{"compound": "Cu3Au-type HfIr₃", "system": "at 2 GPa", "method": "DFT-HSE06", "elastic constant C44 [GPa]": 246.8, "Poisson's ratio (Hill average)": 0.243, "longitudinal speed of sound in a polycrystal [km/s]": 5.284, "transverse speed of sound in a polycrystal [km/s]": 3.078, "elastic Debye temperature [K]": 411.4}
{"compound": "CaYPTe", "space_group": "R3m, No. 160", "system": "on the lattice of CaLaPTe", "method": "DFT-PBEsol", "mean distance to the nearest neighbour [Å]": 2.977, "mean distance from the Y site to its 6 nearest neighbours [Å]": 3.020}
{"compound": "La₃Mg₅ScGa₆", "space_group": "F222, No. 22", "method": "MACE-MPA-0 (machine-learned potential)", "volume [Å³ per atom]": 23.5}
{"compound": "Cd₂HfZrN₄", "space_group": "P2/m, No. 10", "system": "on the lattice of Mg2HfZrN4", "method": "PET-MAD-S 1.6 (machine-learned potential)", "shear modulus (Hill average) [GPa]": 132.9, "Young's modulus (Hill average) [GPa]": 347.3, "Poisson's ratio (Hill average)": 0.307, "longitudinal speed of sound in a polycrystal [km/s]": 6.872, "transverse speed of sound in a polycrystal [km/s]": 3.627, "elastic Debye temperature [K]": 537.7}
{"compound": "Nb₅In₂Sn", "space_group": "I4/mmm, No. 139", "method": "OFR2", "density of states within about 0.2 eV of the Fermi level [states/eV per atom]": 0.481}
{"compound": "Ba2In2O5", "space_group": "Ima2", "system": "+2% uniaxial strain along [010]", "method": "r2SCAN+D3(BJ)", "electron effective mass [electron masses]": 0.27}
{"compound": "NiCuAl", "space_group": "Imma, No. 74", "method": "MACE-MPA-0 (machine-learned potential)", "remark": "without LO-TO splitting", "highest zone-center phonon [cm⁻¹]": 398}
{"compound": "HfCoNiSi₂", "space_group": "Cccm, No. 66", "system": "+2.4% biaxial strain in the (001) plane, other dimensions held", "method": "MACE-MPA-0 (machine-learned potential)", "energy relative to the unstrained cell [meV/atom]": 18.61, "mean in-plane stress, positive in tension [GPa]": 8.618}